* ZrSn2SSe5 [P3m1]: rVV10 E_f -0.70 eV/atom
* Ti4RhAu7 [C2/m, #12]: PBEsol E_f -0.31 eV/atom
* Hf2Mn3Fe [R-3m, #166], uniaxially strained by +1% along [0001]: PBEsol magnetization M 0.53 μ_B/atom
* Sn3ZrS7Te [P3m1, #156]: LDA theoretical band gap 0.00 eV
* Zr2As [P4/nmm, #129]: MACE-MPA-0 (machine-learned potential) average volume per atom 19.3 Å³ per atom
* KZn2BO3Cl2 [R32, #155], (0001) in-plane biaxial strain of +1.5%, no out-of-plane cell relaxation: r²SCAN minimum optical phonon frequency ω_min at the Γ point (imaginary modes negative) 46.66 cm-1
* LuMoO4Cl [P-1, #2]: HSE06 theoretical minimum direct band gap 4.395 eV
* La3In2Ga [P-3m1, #164], uniaxially strained by -1.5% along [11-20]: r²SCAN a-axis lattice constant 5.519 Å, c 6.779 Å, ρ 6.730 g/cc, nearest-neighbor distance averaged over all atoms 3.322 Å, shortest bond length from Ga to its first coordination sphere 3.313 Å, distance from gallium to the furthest atom in its first coordination sphere 3.389 Å